Simulation summary

1. I-transfer step from adsorbed MoOI to the Mo(321) surface, MoOI* → MoO* + I*: harmonic transition-state theory on rev-vdW-DF2 (remark: this method missed its lab check on barriers; an earlier saddle may be higher) log10 of the forward rate constant in s⁻¹ (200 °C) 10.7, log10 of the forward rate constant in s⁻¹ (300 °C) 11.0, log10 of the forward rate constant in s⁻¹ (400 °C) 11.1, log10 of the backward rate constant in s⁻¹ (300 °C, per site at unit coverages) 10.8
2. reaction Al(N(CH3)2)Cl2* → AlCl2* + N(CH3)2* on Al-terminated θ-CuAl2(001): harmonic transition-state theory on optB88-vdW//rev-vdW-DF2 (remark: the same calculation in rev-vdW-DF2 missed its lab check on barriers) log10 of the forward rate constant in s⁻¹ (200 °C) 3.4, log10 of the forward rate constant in s⁻¹ (300 °C) 5.2, log10 of the forward rate constant in s⁻¹ (400 °C) 6.5, log10 of the backward rate constant in s⁻¹ (300 °C, per site at unit coverages) 8.5, log10 of the reaction probability per collision from the gas (300 °C) 0.0
3. reaction Ru(dmpd)* → Ru(CH3C(CH2)CC(CH2)CH3)* + H* on Ru(10-11), dmpd: 2,4-dimethylpentadienyl: harmonic transition-state theory on rev-vdW-DF2 (remark: this method missed its lab check on barriers) log10 of the forward rate constant in s⁻¹ (200 °C) 6.4, log10 of the forward rate constant in s⁻¹ (300 °C) 7.6, log10 of the forward rate constant in s⁻¹ (400 °C) 8.5, log10 of the backward rate constant in s⁻¹ (300 °C, per site at unit coverages) 4.2
4. *SiF3CH3 → *CH3 + *SiF3 on the Si-terminated (10-12) facet of NbSi2: harmonic transition-state theory on rev-vdW-DF2 (remark: this method missed its lab check on barriers; the surface itself rearranges; a much lower path may exist; DFT didn't follow the whole path) log10 of the forward rate constant in s⁻¹ (200 °C) -0.8, log10 of the forward rate constant in s⁻¹ (300 °C) 1.2, log10 of the forward rate constant in s⁻¹ (400 °C) 2.7, log10 of the backward rate constant in s⁻¹ (300 °C, per site at unit coverages) -0.9, log10 of the reaction probability per collision from the gas (300 °C) -11.8
5. MoF4* dissociation to MoF3* and F* on Mo/Si-terminated t-MoSi2(110): harmonic transition-state theory on rev-vdW-DF2 (remark: this method missed its lab check on barriers) log10 of the forward rate constant in s⁻¹ (200 °C) 3.8, log10 of the forward rate constant in s⁻¹ (300 °C) 5.4, log10 of the forward rate constant in s⁻¹ (400 °C) 6.5, log10 of the backward rate constant in s⁻¹ (300 °C, per site at unit coverages) 5.9
6. the reaction SiCl2F2* → SiCl2F* + F* on Si-terminated C49-TiSi2(021) (axes a < c < b): harmonic transition-state theory on optB88-vdW//rev-vdW-DF2 (remark: the same calculation in rev-vdW-DF2 missed its lab check on barriers) log10 of the forward rate constant in s⁻¹ (200 °C) 3.2, log10 of the forward rate constant in s⁻¹ (300 °C) 4.8, log10 of the forward rate constant in s⁻¹ (400 °C) 5.9, log10 of the backward rate constant in s⁻¹ (300 °C, per site at unit coverages) 0.7, log10 of the reaction probability per collision from the gas (300 °C) -8.3
7. Al(CH3)2BrCl_ads → Al(CH3)2Br_ads + Cl_ads on aluminum-terminated Al3Ti(110): harmonic transition-state theory on RPBE//rev-vdW-DF2 (remark: the path may rise further; only an estimate, as no saddle converged; further bonds break past the saddle) log10 of the forward rate constant in s⁻¹ (200 °C) 5.2, log10 of the forward rate constant in s⁻¹ (300 °C) 6.5, log10 of the forward rate constant in s⁻¹ (400 °C) 7.4
8. H-transfer step from adsorbed CH3C(CH2)(CH3)NH2 to the Ni(111) surface, CH3C(CH2)(CH3)NH2* → CH3C(CH)(CH3)NH2* + H*: harmonic transition-state theory on r2SCAN+rVV10//rev-vdW-DF2 (remark: the same calculation in rev-vdW-DF2 missed its lab check on barriers) log10 of the forward rate constant in s⁻¹ (200 °C) 9.1, log10 of the forward rate constant in s⁻¹ (300 °C) 9.9, log10 of the forward rate constant in s⁻¹ (400 °C) 10.4, log10 of the backward rate constant in s⁻¹ (300 °C, per site at unit coverages) 7.0
9. reaction Al(CH3CH(CH2)CH3)2(acac)* → Al(CH3CH(CH2)CH3)2* + acac* on Al-terminated RuAl(100), acac: acetylacetonate: harmonic transition-state theory on r2SCAN+rVV10//rev-vdW-DF2 (remark: the same calculation in rev-vdW-DF2 missed its lab check on barriers; a lower path, on which other bonds change too, may exist; a much lower path may exist; no saddle, and the path may rise further) log10 of the forward rate constant in s⁻¹ (200 °C) -16.4, log10 of the forward rate constant in s⁻¹ (300 °C) -11.0, log10 of the forward rate constant in s⁻¹ (400 °C) -7.1, log10 of the backward rate constant in s⁻¹ (300 °C, per site at unit coverages) 3.4, log10 of the reaction probability per collision from the gas (300 °C) -6.5
10. O-transfer step from adsorbed CFO to the Rh(111) surface, CFO* → CF* + O*: harmonic transition-state theory on optB88-vdW//rev-vdW-DF2 (remark: the same calculation in rev-vdW-DF2 missed its lab check on barriers) log10 of the forward rate constant in s⁻¹ (200 °C) -3.7, log10 of the forward rate constant in s⁻¹ (300 °C) -0.8, log10 of the forward rate constant in s⁻¹ (400 °C) 1.2, log10 of the backward rate constant in s⁻¹ (300 °C, per site at unit coverages) -2.3
11. Ir(CH2CHCCH2)* → Ir* + CH2CHCCH2* on the Ir(111) surface: harmonic transition-state theory on RPBE//rev-vdW-DF2 log10 of the forward rate constant in s⁻¹ (200 °C) 4.3, log10 of the forward rate constant in s⁻¹ (300 °C) 5.8, log10 of the forward rate constant in s⁻¹ (400 °C) 6.7, log10 of the backward rate constant in s⁻¹ (300 °C, per site at unit coverages) 7.5
12. the reaction C2* → 2 C* on Ni-terminated δ-Ni2Si(100) (axes b < a < c): harmonic transition-state theory on optB88-vdW//rev-vdW-DF2 (remark: the same calculation in rev-vdW-DF2 missed its lab check on barriers; the surface itself rearranges) log10 of the forward rate constant in s⁻¹ (200 °C) -10.7, log10 of the forward rate constant in s⁻¹ (300 °C) -6.5, log10 of the forward rate constant in s⁻¹ (400 °C) -3.6, log10 of the backward rate constant in s⁻¹ (300 °C, per site at unit coverages) 4.1
13. surface reaction Ta(CH3O)N(ads) → Ta(CH3O)(ads) + N(ads) on ε-TaN(10-11) with N termination: harmonic transition-state theory on RPBE//rev-vdW-DF2 (remark: the saddle has no imaginary mode on a rigid slab) log10 of the forward rate constant in s⁻¹ (200 °C) -0.7, log10 of the forward rate constant in s⁻¹ (300 °C) 1.6, log10 of the forward rate constant in s⁻¹ (400 °C) 3.3, log10 of the backward rate constant in s⁻¹ (300 °C, per site at unit coverages) 8.6
14. *CH2CH decomposition to *CH2 + *CH over the Si-terminated (021) facet of ZrSi2 (lattice constants c < a < b): harmonic transition-state theory on r2SCAN+rVV10//rev-vdW-DF2 (remark: the same calculation in rev-vdW-DF2 missed its lab check on barriers) log10 of the forward rate constant in s⁻¹ (200 °C) 3.0, log10 of the forward rate constant in s⁻¹ (300 °C) 4.8, log10 of the forward rate constant in s⁻¹ (400 °C) 6.0, log10 of the backward rate constant in s⁻¹ (300 °C, per site at unit coverages) 1.5
15. the reaction SiH2F* → SiH2* + F* on Si-terminated CoSi2(111): harmonic transition-state theory on rev-vdW-DF2 (remark: this method missed its lab check on barriers) log10 of the forward rate constant in s⁻¹ (200 °C) 8.2, log10 of the forward rate constant in s⁻¹ (300 °C) 8.9, log10 of the forward rate constant in s⁻¹ (400 °C) 9.4, log10 of the backward rate constant in s⁻¹ (300 °C, per site at unit coverages) 9.8
16. W(110) surface reaction H* + ZnCl* → HCl* + Zn*: harmonic transition-state theory on rev-vdW-DF2 (remark: this method missed its lab check on barriers; no saddle was found on the path) log10 of the forward rate constant in s⁻¹ (200 °C, per site at unit coverages) -7.8, log10 of the forward rate constant in s⁻¹ (300 °C, per site at unit coverages) -3.6, log10 of the forward rate constant in s⁻¹ (400 °C, per site at unit coverages) -0.6, log10 of the backward rate constant in s⁻¹ (300 °C, per site at unit coverages) 11.6
17. dissociation of adsorbed Ni(CH2CHCH2) into adsorbed Ni(CH2CHCH) and H on the Al/Ni-terminated NiAl(110) surface: harmonic transition-state theory on r2SCAN+rVV10//rev-vdW-DF2 (remark: the same calculation in rev-vdW-DF2 missed its lab check on barriers) log10 of the forward rate constant in s⁻¹ (200 °C) 1.0, log10 of the forward rate constant in s⁻¹ (300 °C) 2.9, log10 of the forward rate constant in s⁻¹ (400 °C) 4.3, log10 of the backward rate constant in s⁻¹ (300 °C, per site at unit coverages) 6.2
18. the reaction CO2* → CO* + O* on Si-terminated NiSi2(111): harmonic transition-state theory on optB88-vdW//rev-vdW-DF2 (remark: the same calculation in rev-vdW-DF2 missed its lab check on barriers) log10 of the forward rate constant in s⁻¹ (200 °C) 8.4, log10 of the forward rate constant in s⁻¹ (300 °C) 9.5, log10 of the forward rate constant in s⁻¹ (400 °C) 10.2, log10 of the backward rate constant in s⁻¹ (300 °C, per site at unit coverages) 11.7, log10 of the reaction probability per collision from the gas (300 °C) -4.9
19. reaction Ni(CH2CHCH2)(Cp)* → Ni(CH2CHCH2)* + (Cp)* on Ni/Si-terminated NiSi(010) (axes b < a < c): harmonic transition-state theory on RPBE//rev-vdW-DF2 (remark: the path may rise further; only an estimate, as no saddle converged) log10 of the forward rate constant in s⁻¹ (200 °C) 10.9, log10 of the forward rate constant in s⁻¹ (300 °C) 11.2, log10 of the forward rate constant in s⁻¹ (400 °C) 11.4, log10 of the backward rate constant in s⁻¹ (300 °C, per site at unit coverages) -4.2, log10 of the reaction probability per collision from the gas (300 °C) -1.8
20. the reaction cyclo[C(CH2CH3)(O)CHCHCHCH]* → CH3CH2C(O)CHCHCHCH* on Co(0001): harmonic transition-state theory on r2SCAN+rVV10//rev-vdW-DF2 (remark: the same calculation in rev-vdW-DF2 missed its lab check on barriers) log10 of the forward rate constant in s⁻¹ (200 °C) 6.4, log10 of the forward rate constant in s⁻¹ (300 °C) 7.5, log10 of the forward rate constant in s⁻¹ (400 °C) 8.3, log10 of the backward rate constant in s⁻¹ (300 °C) 9.1
21. Cp(ads) → cyclo[CCHCHCHCH](ads) + H(ads) on CoAl(110) (Al/Co termination): harmonic transition-state theory on RPBE//rev-vdW-DF2 log10 of the forward rate constant in s⁻¹ (200 °C) 7.9, log10 of the forward rate constant in s⁻¹ (300 °C) 8.9, log10 of the forward rate constant in s⁻¹ (400 °C) 9.7, log10 of the backward rate constant in s⁻¹ (300 °C, per site at unit coverages) 9.0
22. Si3H8(a) → SiH3SiHSiH3(a) + H(a) on the (110) face of CsCl-prototype RuSi terminated by both Ru and Si: harmonic transition-state theory on optB88-vdW//rev-vdW-DF2 (remark: the same calculation in rev-vdW-DF2 missed its lab check on barriers; an adsorbate has partly split; the surface itself rearranges; it probably has a faster way to split) log10 of the forward rate constant in s⁻¹ (200 °C) 6.2, log10 of the forward rate constant in s⁻¹ (300 °C) 7.2, log10 of the forward rate constant in s⁻¹ (400 °C) 8.0
23. the reaction BHN(C(CH3)(NCH(CH3)2))(CH(CH3)2)* → BN(C(CH3)(NCH(CH3)2))(CH(CH3)2)* + H* on Cu(111): harmonic transition-state theory on RPBE//rev-vdW-DF2 log10 of the forward rate constant in s⁻¹ (200 °C) 11.2, log10 of the forward rate constant in s⁻¹ (300 °C) 11.6, log10 of the forward rate constant in s⁻¹ (400 °C) 11.9, log10 of the backward rate constant in s⁻¹ (300 °C, per site at unit coverages) 10.0
24. the reaction SiH3SiH* → SiH3* + SiH* on Si-terminated TaSi2(10-12): harmonic transition-state theory on rev-vdW-DF2 (remark: this method missed its lab check on barriers) log10 of the forward rate constant in s⁻¹ (200 °C) 6.2, log10 of the forward rate constant in s⁻¹ (300 °C) 7.5, log10 of the forward rate constant in s⁻¹ (400 °C) 8.3, log10 of the backward rate constant in s⁻¹ (300 °C, per site at unit coverages) 5.1
25. reaction MeCpH* → (MeCp)* + H* on Pt(111), MeCpH: 1-methylcyclopentadiene: harmonic transition-state theory on r2SCAN+rVV10//rev-vdW-DF2 (remark: the same calculation in rev-vdW-DF2 missed its lab check on barriers) log10 of the forward rate constant in s⁻¹ (200 °C) 7.5, log10 of the forward rate constant in s⁻¹ (300 °C) 8.6, log10 of the forward rate constant in s⁻¹ (400 °C) 9.4, log10 of the backward rate constant in s⁻¹ (300 °C, per site at unit coverages) 4.6, log10 of the reaction probability per collision from the gas (300 °C) 0.0
26. formation of Mo(NH2)* and OH* from Mo(NH2)(OH)* on the Mo/N-terminated (001) facet of β-phase Mo2N: harmonic transition-state theory on RPBE//rev-vdW-DF2 (remark: the program warned about an electronic state) log10 of the forward rate constant in s⁻¹ (200 °C) -3.7, log10 of the forward rate constant in s⁻¹ (300 °C) -0.8, log10 of the forward rate constant in s⁻¹ (400 °C) 1.3, log10 of the backward rate constant in s⁻¹ (300 °C, per site at unit coverages) 9.5
27. reaction SiCl* + H* → HCl* + Si* on Si-terminated Mo3Si(110): harmonic transition-state theory on r2SCAN+rVV10//rev-vdW-DF2 (remark: the same calculation in rev-vdW-DF2 missed its lab check on barriers; only an estimate, as no saddle converged) log10 of the forward rate constant in s⁻¹ (200 °C, per site at unit coverages) 0.8, log10 of the forward rate constant in s⁻¹ (300 °C, per site at unit coverages) 3.1, log10 of the forward rate constant in s⁻¹ (400 °C, per site at unit coverages) 4.7, log10 of the backward rate constant in s⁻¹ (300 °C, per site at unit coverages) 9.0
28. dissociation of adsorbed CH2CH into adsorbed CH2C and H on the Al/Ir-terminated IrAl(110) surface: harmonic transition-state theory on RPBE//rev-vdW-DF2 log10 of the forward rate constant in s⁻¹ (200 °C) 7.0, log10 of the forward rate constant in s⁻¹ (300 °C) 8.1, log10 of the forward rate constant in s⁻¹ (400 °C) 8.8, log10 of the backward rate constant in s⁻¹ (300 °C, per site at unit coverages) 6.4
29. *CH3NH → *CH3 + *NH on the Si-terminated (110) facet of Mo5Si3: harmonic transition-state theory on RPBE//rev-vdW-DF2 log10 of the forward rate constant in s⁻¹ (200 °C) -11.8, log10 of the forward rate constant in s⁻¹ (300 °C) -7.3, log10 of the forward rate constant in s⁻¹ (400 °C) -4.1, log10 of the backward rate constant in s⁻¹ (300 °C, per site at unit coverages) -10.1
30. the reaction Rh(acac)(CO)* → Rh(acac)* + CO* on Al/Rh-terminated RhAl(110), acac: acetylacetonate: harmonic transition-state theory on r2SCAN+rVV10//rev-vdW-DF2 (remark: the same calculation in rev-vdW-DF2 missed its lab check on barriers; an earlier saddle may be higher) log10 of the forward rate constant in s⁻¹ (200 °C) 8.0, log10 of the forward rate constant in s⁻¹ (300 °C) 8.7, log10 of the forward rate constant in s⁻¹ (400 °C) 9.3, log10 of the backward rate constant in s⁻¹ (300 °C, per site at unit coverages) 10.4